Simulation summary

When hexagonal LaMn₆Sn₄Ge₂ (space group #191) is calculated with r2SCAN + spin-orbit coupling, the orbital moments (spins along c, Mn) is 0.016 μB, the orbital moments (spins along c, Ge) is 0.003 μB, the orbital moments (spins along a, La) is -0.011 μB, the orbital moments (spins along a, Mn) is 0.017 μB and the orbital moments (spins along a, Ge) is -0.001 μB.
We ran r2SCAN + spin-orbit coupling on rhombohedral YHf₂Co₉ (space group #166) and found that its orbital moments (spins along c, Y) is -0.024 μB, its orbital moments (spins along c, Hf) is -0.048 μB, its orbital moments (spins along a, Y) is -0.017 μB and its orbital moments (spins along a, Hf) is -0.038 μB.
When tetragonal Sc₄FeRu (space group #123) is calculated with r2SCAN + spin-orbit coupling, the orbital moments (spins along c, Fe) is 0.045 μB and the orbital moments (spins along a, Fe) is 0.047 μB.
When rhombohedral Fe₂Co₄AlSi (space group #166) is calculated with r2SCAN + spin-orbit coupling, the orbital moments (spins along c, Fe) is 0.043 μB, the orbital moments (spins along c, Al) is -0.002 μB, the orbital moments (spins along c, Si) is -0.003 μB, the orbital moments (spins along a, Fe) is 0.043 μB, the orbital moments (spins along a, Al) is -0.002 μB and the orbital moments (spins along a, Si) is -0.003 μB.
When MnCoP (space group Pnma) is calculated with r2SCAN + spin-orbit coupling, the orbital moments (spins along b, Mn) is 0.016 μB and the orbital moments (spins along a, Mn) is 0.017 μB.
When orthorhombic CrNi₅Rh₆ (space group #65) is calculated with r2SCAN + spin-orbit coupling, the orbital moments (spins along c, Cr) is 0.003 μB and the orbital moments (spins along b, Cr) is 0.012 μB.
We ran r2SCAN + spin-orbit coupling on tetragonal FePd₂Ag (space group #123) and found that its orbital moments (spins along c, Fe) is 0.055 μB and its orbital moments (spins along a, Fe) is 0.045 μB.
We ran r2SCAN + spin-orbit coupling on tetragonal Mn₂Pt₉Sn (space group #123) and found that its orbital moments (spins along c, Mn) is 0.024 μB, its orbital moments (spins along c, Sn) is -0.004 μB, its orbital moments (spins along [110], Mn) is 0.025 μB and its orbital moments (spins along [110], Sn) is 0.000 μB.
When MnRu2Zn (space group P4/mmm) is calculated with r2SCAN + spin-orbit coupling, the orbital moments (spins along c, Ru) is 0.056 μB, the orbital moments (spins along a, Mn) is 0.028 μB and the orbital moments (spins along a, Ru) is 0.050 μB.
When rhombohedral CoIrPt₂ (space group #160) is calculated with r2SCAN + spin-orbit coupling, the orbital moments (spins along c, Co) is 0.129 μB, the orbital moments (spins along c, Ir) is 0.033 μB, the orbital moments (spins along a, Co) is 0.055 μB and the orbital moments (spins along a, Ir) is 0.058 μB.
When tetragonal RhPd₄Pt₅ (space group #123) is calculated with r2SCAN + spin-orbit coupling, the orbital moments (spins along c, Rh) is 0.048 μB and the orbital moments (spins along [110], Rh) is 0.035 μB.
When Zr2Cr2Ge2C (space group C2/m) is calculated with r2SCAN + spin-orbit coupling, the orbital moments (spins along b, Cr) is -0.010 μB and the orbital moments (spins along [0.12 0 1], Cr) is -0.005 μB.
When tetragonal Mg₂RhPd₉ (space group #123) is calculated with r2SCAN + spin-orbit coupling, the orbital moments (spins along c, Rh) is 0.103 μB and the orbital moments (spins along [110], Rh) is 0.124 μB.
When pyrite-type manganese disulfide is calculated with r2SCAN + spin-orbit coupling, the orbital moments (spins along c, Mn) is 0.006 μB and the orbital moments (spins along a, Mn) is 0.006 μB.
When triclinic CrVMoO₇ (space group #2) is calculated with r2SCAN + spin-orbit coupling, the orbital moments (spins along [−0.16 1 0.39], Cr) is -0.029 μB and the orbital moments (spins along [0.43 −0.69 1], Cr) is -0.028 μB.
When VFeB4 (space group P6/mmm) is calculated with r2SCAN + spin-orbit coupling, the orbital moments (spins along c, Fe) is 0.036 μB and the orbital moments (spins along [120], Fe) is 0.026 μB.